Calculated properties

ωB97M-V//PBE0-D3(BJ) predicts that the gas-phase reaction V(NEt2)4 → V(NEt2)3 + NEt2 (remark: not checked against measurements) has a bond dissociation enthalpy at 298 K of 268.5 kJ/mol, a Gibbs energy of reaction at 298 K and 1 bar of 205 kJ/mol, a Gibbs energy of reaction at 500 K and 1 bar of 160 kJ/mol and a Gibbs energy of reaction at 700 K and 1 bar of 116 kJ/mol.